Simulation summary

Compound & Case & Method & Remark & Quadrupole coupling eQVzz/h of ⁷⁵As [MHz] \\
\hline
zinc-blende GaAs & S$_\text{As}$-v$_\text{Ga}$ complex, charge -1, spin 1/2, about Cs symmetry, nucleus: As with 4 Ga at 2.45 to 2.47 Å, 4.16 Å from the atom with the most spin, mean of 2 alike & r2SCAN on HSE06 geometries & rough, as it's sensitive to the k-mesh & -5.74 \\